DFT results

r²SCAN+D4 run on orthorhombic GeS finished: interlayer sliding barrier = 7.50 meV Å⁻², interlayer sliding barrier (at the harder gap if there are two) = 7.50 meV Å⁻²
r²SCAN+rVV10 run on SOF2 (001) surface (P21/c) finished: IP = 8.32 eV
DFT (PBEsol) run on ScTiRu2 (Fm-3m), (331) surface finished: E_vac − E_F = 3.93 eV
r2SCAN meta-GGA run on CaAl4As4 (P3m1) finished: calculated lowest direct bandgap = 1.50 eV
r²SCAN+U run on Cu2Ta4O11 (P1) finished: ΔH_f = -2.68 eV per atom
r²SCAN+U run on CaV2O6 (C2/m) finished: G-modulus = 45 GPa, Young's modulus = 111 GPa
r2SCAN meta-GGA run on CuB3SeS3 (C2/m) finished: optical permittivity ε_opt = 6.68, lowest zone-center optical phonon frequency = 76 cm-1, highest optical phonon frequency for q → 0 including the nonanalytic term = 976 cm-1
r²SCAN, from the optical spectrum run on Mg2Cu3Zn (P63/mmc) finished: Drude plasma energy ħω_p = 5.97 eV
G0W0 from r²SCAN, before the exciton run on AuS3O9F3 (P21/c) finished: calculated E_g (G0W0, no excitonic correction) = 4.86 eV
DFT (PBEsol) run on Zr3BeB5 (P-62m) finished: intrinsic resistivity at 300 K = 8.4 uOhm cm
r2SCAN meta-GGA run on Mg2InB2 (P-6m2), spin-orbit: if heavy finished: ρ(300 K) for 8 nm × 8 nm wire (r2SCAN, SOC-corrected where applicable) = 15.9 uOhm cm
r2SCAN meta-GGA run on Re8CuAl5 (P4/mmm) finished: V/N = 14.0 A^3/atom